Simulation summary

When orthorhombic PtNiGeSi (Pmm2) (at 5 GPa) is calculated with PBEsol, the DOS within ~0.2 eV of E$_F$ is 0.240 states/eV per atom and the average Fermi velocity is 6.349 10⁵ m/s.

We ran HSE06 on tetragonal AgY$_2$Sc (P4/mmm) (lattice fixed to that of MgY$_2$Sc) and found that its DOS within ~0.2 eV of E$_F$ is 1.268 states/eV per atom and its average Fermi velocity is 2.005 10⁵ m/s.

We ran PBEsol on tetragonal Co$_2$PtNi (I4/mmm) (-2% equibiaxial strain in (100)) and found that its DOS within ~0.2 eV of E$_F$ is 1.106 states/eV per atom, its average Fermi velocity is 3.004 10⁵ m/s, its spin polarization around the Fermi energy is -69.13 %, its maximum atom-resolved spin moment is 1.747 Bohr magnetons, its strain energy E$_s$ is 9.741 meV per atom and its average of the two in-plane principal stresses (tension taken as positive) is -6.925 GPa.

When In2AlGaSe4 (I-42m) is calculated with r²SCAN+SOC, the DOS within ~0.2 eV of E$_F$ is 0.078 states/eV per atom.

When La₂IrGaSb (P4/mmm) (lattice parameters set to La₂CoGaSb values) is calculated with vdW-DF-cx, the DOS within ~0.2 eV of E$_F$ is 0.449 states/eV per atom.

When BaRh2O6 (P-31m) is calculated with rev-vdW-DF2, the DOS within ~0.2 eV of E$_F$ is 0.696 states/eV per atom.

We ran r²SCAN+SOC on orthorhombic MoPt$_2$Cu (Pmmm) and found that its DOS within ~0.2 eV of E$_F$ is 0.710 states/eV per atom and its average Fermi velocity is 4.351 10⁵ m/s.

We ran r2SCAN on orthorhombic LaNi$_3$Cu$_2$ (Cmmm) and found that its DOS within ~0.2 eV of E$_F$ is 0.558 states/eV per atom, its intraband plasma frequency ω$_p$ (isotropic average) is 3.885 eV and its direction-averaged ρλ is 14.38 10⁻¹⁶ Ω m².

When CaIrAu (Imma) is calculated with PBEsol, the DOS within ~0.2 eV of E$_F$ is 0.760 states/eV per atom, the G$_{VRH}$ is 54.67 GPa, the E$_{VRH}$ is 144.8 GPa, the intraband plasma frequency ω$_p$ (isotropic average) is 3.524 eV, the direction-averaged ρλ is 14.72 10⁻¹⁶ Ω m² and the Poisson's ratio (Voigt–Reuss–Hill average) is 0.324.

We ran PBEsol on rhombohedral Hf$_2$In$_2$N (R$\bar{3}$m) (at 12 GPa) and found that its DOS within ~0.2 eV of E$_F$ is 0.358 states/eV per atom.

We ran AM05 on orthorhombic MgLa$_2$ (Cmcm) (-0.5% equibiaxial strain in (001)) and found that its DOS within ~0.2 eV of E$_F$ is 1.159 states/eV per atom.

When rhombohedral Nb$_2$AlC (R$\bar{3}$m) is calculated with r²SCAN+SOC, the DOS within ~0.2 eV of E$_F$ is 0.559 states/eV per atom and the average Fermi velocity is 4.173 10⁵ m/s.

We ran PBEsol on Nb2PtAl3 (Cmmm) and found that its DOS within ~0.2 eV of E$_F$ is 0.323 states/eV per atom, its G$_{VRH}$ is 79.73 GPa, its E$_{VRH}$ is 206.5 GPa, its Poisson's ratio (Voigt–Reuss–Hill average) is 0.295, its longitudinal sound velocity v$_l$ (polycrystalline) is 5.799 km/s and its transverse acoustic velocity v$_T$ in polycrystalline form is 3.129 km/s.

When cubic Pd$_2$AgZn (Fm$\bar{3}$m) (at 8 GPa) is calculated with r2SCAN, the DOS within ~0.2 eV of E$_F$ is 0.169 states/eV per atom and the average Fermi velocity is 10.32 10⁵ m/s.

When hexagonal V$_3$Mo$_3$Ge$_2$Si (P$\bar{6}$2m) (lattice fixed to that of Ti$_3$Mo$_3$Ge$_2$Si) is calculated with LDA, the DOS within ~0.2 eV of E$_F$ is 0.615 states/eV per atom.

When hexagonal LaPtGe (P6$_3$/mmc) is calculated with HSE03+SOC, the DOS within ~0.2 eV of E$_F$ is 0.820 states/eV per atom.

We ran r2SCAN on MgAuCuSn (F-43m) and found that its DOS within ~0.2 eV of E$_F$ is 0.275 states/eV per atom, its average Fermi velocity is 9.838 10⁵ m/s, its intraband plasma frequency ω$_p$ (isotropic average) is 6.241 eV and its direction-averaged ρλ is 13.48 10⁻¹⁶ Ω m².

We ran LDA on HfMoGe4 (C2/m) and found that its DOS within ~0.2 eV of E$_F$ is 0.317 states/eV per atom.

We ran optB88-vdW on tetragonal CaPtN (P4$_2$/mmc) and found that its DOS within ~0.2 eV of E$_F$ is 0.313 states/eV per atom.

We ran HSE06 on orthorhombic SnGe$_4$ (Imma) (+2.4% equibiaxial strain in (100)) and found that its DOS within ~0.2 eV of E$_F$ is 0.032 states/eV per atom, its strain energy E$_s$ is 12.57 meV per atom and its average of the two in-plane principal stresses (tension taken as positive) is 3.125 GPa.

When tetragonal InAlZn$_2$ (P4/mmm) is calculated with BEEF-vdW, the DOS within ~0.2 eV of E$_F$ is 0.363 states/eV per atom, the G$_{VRH}$ is 5.21 GPa, the E$_{VRH}$ is 15.06 GPa, the C$_{11}$ is 54.74 GPa, the C$_{12}$ is 46.84 GPa and the C$_{13}$ is 34.76 GPa.

We ran WC on tetragonal ZrMoN (P4/nmm) and found that its DOS within ~0.2 eV of E$_F$ is 0.429 states/eV per atom.

When tetragonal TaZnGa$_2$ (P4/mmm) is calculated with MS1, the DOS within ~0.2 eV of E$_F$ is 0.464 states/eV per atom and the average Fermi velocity is 6.651 10⁵ m/s.

We ran PBEsol on cubic TaNi$_5$ (F$\bar{4}$3m) (+2.4% axial strain along [111] at fixed cross-section) and found that its DOS within ~0.2 eV of E$_F$ is 0.773 states/eV per atom, its strain energy E$_s$ is 8.174 meV per atom and its uniaxial stress (+ tensile, − compressive) is 9.219 GPa.

When hexagonal La$_2$PdAgGe$_2$ (P$\bar{6}$m2) is calculated with PBEsol, the DOS within ~0.2 eV of E$_F$ is 0.768 states/eV per atom, the G$_{VRH}$ is 30.54 GPa, the E$_{VRH}$ is 81.66 GPa, the C$_{11}$ is 149.8 GPa, the C$_{12}$ is 87.31 GPa and the C$_{13}$ is 62.61 GPa.

We ran r2SCAN on rhombohedral WAg$_5$ (R32) (remark: doubtful: the cells may be in different spin or electronic states, so their differences needn't come from the stated change) and found that its DOS within ~0.2 eV of E$_F$ is 0.918 states/eV per atom, its intraband plasma frequency ω$_p$ (isotropic average) is 2.694 eV, its intraband plasma frequency ω$_p$ (E ∥ ab) is 2.352 eV, its Drude ħω_p (c-axis component) is 3.273 eV, its direction-averaged ρλ is 15.56 10⁻¹⁶ Ω m² and its resistivity–mean free path product in the basal plane is 20.75 10⁻¹⁶ Ω m².

We ran r2SCAN on tetragonal Zr$_4$PdZn (P4/mmm) and found that its DOS within ~0.2 eV of E$_F$ is 0.661 states/eV per atom.

We ran rev-vdW-DF2 on cubic Pt$_3$Al (Fm$\bar{3}$m) and found that its DOS within ~0.2 eV of E$_F$ is 0.581 states/eV per atom and its average Fermi velocity is 4.262 10⁵ m/s.

When tetragonal ScAuZn$_2$ (I4/mmm) (lattice fixed to that of ScIrZn$_2$) is calculated with r2SCAN, the DOS within ~0.2 eV of E$_F$ is 0.426 states/eV per atom, the average Fermi velocity is 4.883 10⁵ m/s, the intraband plasma frequency ω$_p$ (isotropic average) is 4.638 eV, the intraband plasma frequency ω$_p$ (E ∥ ab) is 4.561 eV, the Drude ħω_p (c-axis component) is 4.790 eV and the direction-averaged ρλ is 13.84 10⁻¹⁶ Ω m².

When TaSi (P213) is calculated with rMS-RPBEl, the DOS within ~0.2 eV of E$_F$ is 0.315 states/eV per atom.

We ran r2SCAN on cubic NbRh$_2$Cu (Fm$\bar{3}$m) and found that its DOS within ~0.2 eV of E$_F$ is 0.262 states/eV per atom, its average Fermi velocity is 4.744 10⁵ m/s, its intraband plasma frequency ω$_p$ (isotropic average) is 3.589 eV and its direction-averaged ρλ is 20.83 10⁻¹⁶ Ω m².

When Mo2Si (I4/mmm) is calculated with TPSS, the DOS within ~0.2 eV of E$_F$ is 0.636 states/eV per atom and the average Fermi velocity is 4.163 10⁵ m/s.